## Ta/Mo(100) (single adatom)
transition-state theory on RPBE with PBEsol's prefactor results
remark: the same calculation in r2SCAN+rVV10 missed its lab check on barriers; the prefactor is assumed, and may be tenfold off
surface exchange rate per path for the adatom at 25 °C: 2.9e-14 s⁻¹
surface exchange rate per path for the adatom at 100 °C: 4.9e-09 s⁻¹
surface exchange rate per path for the adatom at 250 °C: 0.0044 s⁻¹
surface exchange rate per path for the adatom at 400 °C: 8.7 s⁻¹